First-principles data

According to PBEsol, the (001) surface of PdAuCu3 [C2/c] (8.7 Å film) has a density of states within about 0.2 eV of the Fermi level of 0.316 states/eV per atom. According to PBEsol, a BaLa₃(101̄0) slab [R3̄m] (10.8 Å film) has a density of states within about 0.2 eV of the Fermi level of 1.754 states/eV per atom. According to r2SCAN+SOC, an ordered In₀.₈Ga₀.₂Te(0 1 0) slab [Immm] (12.3 Å film) (remark: doubtful) has a density of states within about 0.2 eV of the Fermi level of 0.310 states/eV per atom. According to SG4, a ZnMoN₂(112̄0) slab [P6₃mc] (5.8 Å film) has a density of states within about 0.2 eV of the Fermi level of 0.405 states/eV per atom. According to HISS, Pd₂AgSn₄ [R3̄m] (remark: doubtful) has a density of states within about 0.2 eV of the Fermi level of 0.309 states/eV per atom. According to rev-vdW-DF2+SOC, a UCu₂P₂(112̄0) slab [P3̄m1] (3.8 Å film) has a density of states within about 0.2 eV of the Fermi level of 1.219 states/eV per atom, a largest spin moment on one atom of 1.748 μB and a largest orbital moment on one atom, in size of 2.376 μB. According to LDA, a TiPd₃Zn₂(1 0 1) slab [P4/mmm] (11.0 Å film) has a density of states within about 0.2 eV of the Fermi level of 0.748 states/eV per atom and a largest spin moment on one atom of 0.001 μB. According to PBEsol, a Ti₈C₂N(0 0 1) slab [C2/m] (4.5 Å film) has a density of states within about 0.2 eV of the Fermi level of 1.423 states/eV per atom. According to HSE06, the (111) surface of YbIn3 [Pm-3m] (10.5 Å film) (remark: doubtful) has a density of states within about 0.2 eV of the Fermi level of 0.572 states/eV per atom. According to PBEsol, a Pd₄AuZn₅(1 1 0) slab [P4/mmm] (8.1 Å film) (remark: doubtful) has a density of states within about 0.2 eV of the Fermi level of 0.427 states/eV per atom. According to r2SCAN, a ScTiNi(101̄0) slab [P6̄2m] (14.5 Å film) has a density of states within about 0.2 eV of the Fermi level of 0.877 states/eV per atom. At the MS-PBEl level, a Pd₃In(0001) slab [P6₃/mmc] (6.8 Å film) (remark: doubtful) shows a density of states within about 0.2 eV of the Fermi level of 0.866 states/eV per atom.